First-principles data

compound  space group  system  method  result
monoclinic ordered Sc0.6In0.4N  No. 12  -  DFT-r2SCAN  volume per atom 11.9 Å³/atom
matlockite-type SrFBr (100)  -  6.3 Å film  rVV10  IP 5.46 eV